Computed values

[r²SCAN] Hf3TiN (C2/m): Fermi-level DOS including spin-orbit effects = 0.96 per eV per atom, binding energy per atom relative to free atoms (SOC included) = 6.28 eV per atom
[r²SCAN] TaAlB4 (P6/mmm): free-carrier plasma energy without interband screening = 4.88 eV, minimum unscreened plasma energy over polarizations = 4.29 eV, solar absorptance αs (opaque) = 46 %, light transmittance τv of a 10 nm layer = 20 %, energy width ΔE of the hyperbolic window = 0.00 eV, average imaginary part of the interband relative permittivity (800–2500 nm) = 21
[r²SCAN] LaSc2Cu (P4/mmm): 400–700 nm absorption cross section per volume of a sphere in water in the small-particle limit = 23 μm²/μm³, 700–1350 nm absorption cross section per volume of a sphere in water in the small-particle limit = 4.8 μm²/μm³
[r²SCAN] LiYbP4O12 (C2/c): calculated bandgap = 1.08 eV